Crystal, System, Theory, Remark, log10 R_uptake(bare Si) − log10 R_uptake(Si2N2O) at 400 °C, log10 R_uptake(bare Si) − log10 R_uptake(Si2N2O) at 500 °C
"bare Si(100), with buckled dimers (p(2×2)) versus amorphous Si2N2O with 1.7 NH2, 3.4 OH and 3.4 NH per nm²", "initial uptake of SiH4 with no inhibitor, precursor at 10 Pa", transition-state theory on optB88-vdW//r2SCAN+rVV10 (no better than guessing on published processes), "r2SCAN+rVV10 missed its lab check on sticking probabilities; first steps on ideal surfaces, not a film's selectivity; one patch of a glass that a learned potential made; the slab has a lower form; this approach missed its lab check on selectivity", 8.0, 6.8